{"formula": "Ge–Si bond cleavage in Ge(SiH3)(OH)2-SiH3 (a cluster model of SiGe) by HF in aqueous solution", "case": "no further explicit waters, etchant at 1 mol/L, direct path with no adduct", "xc": "B3LYP-D4/C-PCM", "remark": "this method missed its lab check; ωB97M-V's barriers for Ge and SiGe are far above those from measured etch rates", "Gibbs energy rise at 25 °C (between the two points that set ωB97M-V's barrier) [kJ/mol]": 186.0}
{"formula": "(101)-oriented α-cristobalite SiO2 with a single-silanol surface concentration of 4.9 × 10¹⁴ cm⁻²", "case": "Sb atom (in Br2Sb; bonded to 2 Br, and to O of the surface) of the adsorbed product of the step O-H* + SbBr3 → O-SbBr2* + HBr, coverage 0.61 per nm²", "xc": "PBEsol ΔSCF on r2SCAN+rVV10 geometries", "remark": "not checked against measurements; the product may have lower forms; less sure, as electrons probably drifted into a level that the hole pulls down", "core-level Sb 3d5/2 binding-energy shift (relative to Sb bonded to 3 Br in gaseous SbBr3) [eV]": -0.78}
{"formula": "Ru(0001)-(1×1)-H with H in all fcc hollows", "case": "C atom (in a molecule with no bond to the surface; bonded to H, O and C) of intact adsorbed benzaldehyde, coverage 0.99 per nm²", "xc": "r2SCAN+rVV10", "bond length C-H [Å]": 1.11, "bond length C-O [Å]": 1.21, "bond length C-C [Å]": 1.47, "height above the adsorbate-free surface's top heavy atom [Å]": 3.6}
{"formula": "N adatom on the Si-terminated TaSi2(10-12) surface", "case": "the most weakly bound atom of an adsorbed layer of 4.9 N atoms/nm² (5 per cell), with the others left on the surface, most stable site", "xc": "rev-vdW-DF2", "largest displacement of a host atom (in the cell, from all its N atoms together) [Å]": 1.02, "strain energy of the host lattice (in the cell, from all its N atoms together) [eV]": 2.44}
{"formula": "perovskite SrZrO3:Bi,Na (1 Bi_Sr + 1 Na_Sr per 8 f.u.)", "case": "lowest arrangement found, stress-free, space group P1, pseudocubic axes a ≤ b ≤ c", "xc": "r2SCAN+rVV10", "remark": "not checked against measurements; functionals give different space groups; includes local shifts around the defects", "mean polar displacement of Zr along a [Å]": 0.024, "mean polar displacement of Zr along b [Å]": 0.017, "mean polar displacement of Zr along c [Å]": 0.025}
{"formula": "Sb on Si's site with added H near the interface of nitrided SiO2 on the polar faces of 4H-SiC", "case": "3.1 Å into the 4H-SiC from interface 1, the Si face, (0001), of 4H-SiC against nitrided SiO2", "xc": "TASK", "remark": "one site in one model; shallow levels aren't counted; its depth differs with its charge", "stable charge with the Fermi level at the VBM of 4H-SiC [e]": 2, "stable charge with the Fermi level at the CBM of 4H-SiC [e]": 0.00}
{"formula": "β-Si3N4(0001) with surface densities of 6.0 nm⁻² for NH2 and 6.0 nm⁻² for NH", "case": "band of the C-H stretch of CH3 bonded to N (mixed with the symmetric C-H stretch of CH3 bonded to N; the lower in wavenumber of 2 such; one mode per cell) at the reacting site before the step N-Hf(NH2)(NMe2)2* + NH3 → N-Hf(NH2)2(NMe2)* + HNMe2 (earlier: Hf(NMe2)4 binds at N-H and loses NMe2 as HNMe2, then NH3 replaces the grafted group's NMe2 with NH2, releasing HNMe2), 1.5 nm² cell", "xc": "rev-vdW-DF2", "mean length of the stretching bonds [Å]": 1.114}
{"formula": "m-HfO2", "case": "Si_Hf-Nb_Hf complex, charge 0, spin 1/2, about C1 symmetry, nucleus: O with 2 Hf at 2.04 to 2.10 Å and 1 Nb at 2.07 Å, 2.07 Å from the atom with the most spin", "xc": "DFT-HSE06", "principal ¹⁷O hyperfine value (smallest in size) [MHz]": -3.48, "principal ¹⁷O hyperfine value (middle in size) [MHz]": 6.05, "principal ¹⁷O hyperfine value (largest in size) [MHz]": 7.70, "core-polarization part of the isotropic ¹⁷O hyperfine coupling [MHz]": 1.22}
{"formula": "wurtzite Zn0.67Mg0.33O(0001) sandwiched between short-circuited B-terminated TiB2(0001) electrodes", "case": "8 cation planes thick, ordered alloy with zigzag chains of the rarer cation, AlB2-type TiB2 strained to fit the film, abrupt single-domain model", "xc": "PBEsol on r2SCAN+rVV10 geometries", "remark": "the same calculation in HSE06 missed its lab check; the electrode is strained by up to 7.3%; an electrode reconstructed; carriers spilled into the film in r2SCAN+rVV10, so barriers and fields reflect a pinned band edge, not the interface", "electron barrier (interface that the polarization points away from) [eV]": -1.16, "electron barrier (interface that the polarization points toward) [eV]": 0.92, "hole barrier (interface that the polarization points away from) [eV]": 2.74, "hole barrier (interface that the polarization points toward) [eV]": 0.67}
{"formula": "single Pt atom adsorbed at the B step edge (triangular microfacet) of Zr(0001)", "xc": "transition-state theory on PBEsol", "remark": "the same calculation in r2SCAN+rVV10 missed its lab check on barriers", "rate per path of hopping on the terrace (25 °C) [s⁻¹]": 3.9e+07, "rate per path of hopping on the terrace (100 °C) [s⁻¹]": 3.6e+08, "rate per path of hopping on the terrace (250 °C) [s⁻¹]": 4.5e+09, "rate per path of hopping on the terrace (400 °C) [s⁻¹]": 1.8e+10}
{"formula": "a single Ta adatom on Cu(100) under 1.5% of biaxial tension", "xc": "transition-state theory on RPBE with r2SCAN+rVV10's prefactor", "remark": "not checked against measurements; functionals disagree on its spin; the prefactor is assumed, and may be tenfold off", "rate per path of exchange with a surface atom (25 °C) [s⁻¹]": 1.7e+08, "rate per path of exchange with a surface atom (100 °C) [s⁻¹]": 1.2e+09, "rate per path of exchange with a surface atom (250 °C) [s⁻¹]": 1e+10, "rate per path of exchange with a surface atom (400 °C) [s⁻¹]": 3.4e+10}
{"formula": "rock-salt MgO", "case": "H_i-Ga_Mg complex, charge -1, spin 1/2, about C3v symmetry, nucleus: O with 6 Mg at 2.03 to 2.19 Å and 1 H at 2.09 Å, 3.7 Å from the atom with the most spin", "xc": "r2SCAN on HSE06 geometries", "remark": "this charge is never the stable one", "quadrupole coupling eQVzz/h of ¹⁷O [MHz]": 0.98, "net spin on the atom (in its Voronoi cell) [electrons]": 0.025}
{"formula": "amorphous ternary oxide containing gallium and zinc in a mole ratio of 5 to 1", "case": "H atom (of a hydroxyl; nearest O at 1.019 and 1.48 Å; its O has Ga at 1.94 Å (which has 3 O), Ga at 2.03 Å (6 O), Zn at 2.10 Å (5 O)) at interstitial H (charge -1; as a hydroxyl; nearest metals Zn at 2.5 Å, Ga at 2.5 Å, Ga at 2.6 Å, Ga at 2.6 Å and Ga at 2.8 Å)", "xc": "LAK on r2SCAN geometries", "remark": "such values missed their lab check, which had only other elements; a learned potential made the glass; metals trap two of the electrons", "quadrupole coupling C_Q of ²H [MHz]": 0.144, "field-gradient asymmetry η": 0.05}
{"formula": "HI* → H* + I* on Si-terminated NiSi2(111) with 6.9 I/nm² preadsorbed", "case": "1.15 nm² cell", "xc": "RPBE//rev-vdW-DF2", "remark": "not checked against measurements; an adsorbed state may be short-lived", "reaction energy (each species adsorbed separately) [eV]": -0.47}
{"formula": "wurtzite AlN", "sg": "P63mc", "case": "B on Al's site next to Sc on Al's site, charge +1, spin 1/2, about Cs symmetry, nucleus: Al with 4 N at 1.88 to 1.90 Å, 4.61 Å from the atom with the most spin, mean of 2 alike", "xc": "PBEsol on HSE06 geometries", "remark": "the isotropic part lacks core polarization", "isotropic ²⁷Al hyperfine coupling a [MHz]": 2.78, "axial ²⁷Al hyperfine coupling b (A∥ = a + 2b) [MHz]": 1.50}
{"formula": "OsSi", "sg": "Pm-3m, No. 221", "case": "free-standing [100] NW (diameter 0.81 nm), 12 atoms per repeat, as Os6Si6, 300 K, current along the wire, by projection on atomic spheres", "xc": "DFT-r2SCAN", "remark": "magnetic here, unlike the bulk, perhaps spuriously; functionals differ widely on its moments; its moments gain little, and may vanish with more k-points", "share of the ballistic conductance (on the undercoordinated atoms) [%]": 86.0}